DFT results

When B substituting for Si (site 4 of 4) in SiSn [P1] (1 in 16) is calculated with rVV10, the electronic density of states near the Fermi level (within about 0.4 eV) is 0.128 states/eV per atom.
We ran revPBE on Se_S (6-fold site) in Nb3S4 [P63/m] (on 1 of 16 sublattice sites) (remark: doubtful) and found that its electronic density of states near the Fermi level (within about 0.4 eV) is 0.382 states/eV per atom.
We ran r2SCAN on Vac_Si (q = 0) (site 1 of 2) in ordered Pt2Ge0.25Si0.75 [P2/m] (cell size N_atoms = 24) and found that its electronic density of states near the Fermi level (within about 0.4 eV) is 0.306 states/eV per atom.
When C_N in AlHf3N [Cmcm] (on 1 of 6 sublattice sites) is calculated with PBE, the electronic density of states near the Fermi level (within about 0.4 eV) is 0.497 states/eV per atom.
We ran PBEsol on Ni4CuAl5 [C2/m] and found that its electronic density of states near the Fermi level (within about 0.4 eV) is 0.377 states/eV per atom and its energy of mixing ΔE_mix (reference states: AlCu and AlNi, both in space group C2/m) is -22.83 meV atom⁻¹.
When Cd_Zn in PbZn [Pm-3m] (on 1 of 16 sublattice sites) is calculated with PBE, the electronic density of states near the Fermi level (within about 0.4 eV) is 0.472 states/eV per atom.
When Zr_Si (q = 0) in CuZrSiAs [P4/nmm] (cell size N_atoms = 32) is calculated with PBEsol, the electronic density of states near the Fermi level (within about 0.4 eV) is 0.355 states/eV per atom.
We ran r2SCAN on Li2AgAl [F-43m] and found that its electronic density of states near the Fermi level (within about 0.4 eV) is 0.314 states/eV per atom.
We ran PBE on Au_Ni (site 2 of 5) in Ni8CoFe3 [Pmmm] (12.5% Au doping) and found that its electronic density of states near the Fermi level (within about 0.4 eV) is 0.930 states/eV per atom, its spin polarisation near the Fermi level is -61.58 %, its total magnetic moment per cell is 14.72 Bohr magnetons and its largest single-site spin moment (m_max) is 2.921 Bohr magnetons.
We ran r2SCAN on Ge_N (site 2 of 5) in Ga6N5P [P3m1] (on 1 of 15 sublattice sites) and found that its electronic density of states near the Fermi level (within about 0.4 eV) is 0.100 states/eV per atom.
When PtPd4Sr [Cmmm] is calculated with PBEsol, the electronic density of states near the Fermi level (within about 0.4 eV) is 0.801 states/eV per atom and the energy of mixing ΔE_mix (reference states: SrPt5 and SrPd5, both in space group P6/mmm) is -15.93 meV atom⁻¹.
We ran PBEsol on CuCoBC [Amm2] and found that its electronic density of states near the Fermi level (within about 0.4 eV) is 0.550 states/eV per atom.
When a neutral Fe vacancy in CaFe2PAs [I4mm] (25-atom cell) is calculated with PBE, the electronic density of states near the Fermi level (within about 0.4 eV) is 0.643 states/eV per atom.
We ran r2SCAN on Cd substituting for In (site 2 of 2) in In2GaSb3 [P3m1] (1 in 8) and found that its electronic density of states near the Fermi level (within about 0.4 eV) is 0.183 states/eV per atom.
We ran PBEsol on Vac_Ag (q = 0) in hcp Ag (cell size N_atoms = 36) (remark: doubtful) and found that its electronic density of states near the Fermi level (within about 0.4 eV) is 0.297 states/eV per atom.
When Vac_Ge (q = 0) (3-fold site) in Ge3C2S2 [P3] (cell size N_atoms = 28) is calculated with r2SCAN+D3(BJ) (remark: doubtful: the cells may differ in a second way, such as a distortion that only some of them made, so their differences needn't come from the stated change), the electronic density of states near the Fermi level (within about 0.4 eV) is 0.009 states/eV per atom.